Simulation summary

crystal; case; method; ionisation energy [eV]
molybdenum diselenide (MoSe2); isolated sheet; RPBE; 5.2